{"compound": "p(2×2)-O/Ir(111) (0.25 ML, fcc hollow)", "system": "C atom (bonded to 3 H and Al; one of 2 alike) of intact adsorbed AlMe2(OiPr), coverage 0.98 per nm²", "method": "RPBE ΔSCF on r2SCAN+rVV10 geometries", "remark": "not checked against measurements; at best metastable, as a reacted form is lower", "core-level C 1s binding-energy shift (relative to C bonded to 3 H and Al in gaseous AlMe2(OiPr), after adding the adsorbate-free surface's work function) [eV]": -1.62}
{"compound": "Ce-doped polar orthorhombic Hf0.5Zr0.5O2 (Pca2₁) with Ce on 6.25% of cation sites", "system": "clamped to the polar phase's (001) plane at 0% biaxial strain, in its own lowest orientation, one quasi-random Hf15Zr15Ce2O64 cell", "method": "r2SCAN+rVV10", "remark": "not checked against measurements", "shortest edge of the pseudocubic cell [Å]": 5.067, "middle edge of the pseudocubic cell [Å]": 5.092, "longest edge of the pseudocubic cell [Å]": 5.270}
{"compound": "magnesium- and titanium-codoped wurtzite AlN, with 8.33% and 8.33% of cation sites occupied, respectively", "system": "(0001) film at +3% biaxial strain, one quasi-random Al40Mg4Ti4N48 cell, single domain", "method": "r2SCAN", "remark": "not checked against measurements", "elastic constant C11 [GPa]": 320, "elastic constant C12 [GPa]": 103, "elastic constant C13 [GPa]": 111, "elastic constant C33 [GPa]": 222, "elastic constant C44 [GPa]": 125}
{"compound": "a-Al2O3 (7.2 OH/nm²)", "system": "reaction O-[C4H12NSi]* + MoOF4 → O-MoOF3* + [C4H12NSi]F at a full inhibitor layer of bis(dimethylamino)dimethylsilane (bound by SiMe2(NMe2)2 + H* → SiC4H12N* + C2H7N; 1.8 per nm²), less one molecule per cell,, 1.11 nm² cell, gas at 10 Pa", "method": "transition-state theory on r2SCAN+rVV10", "remark": "not checked against measurements; from a constrained structure, not a true saddle; one patch of a glass that a learned potential made; other bonds change too; the slab has a lower form; with estimated vibrations", "log10 of the prefactor of the reaction from the adsorbed state in s⁻¹ (400 °C)": 13.2}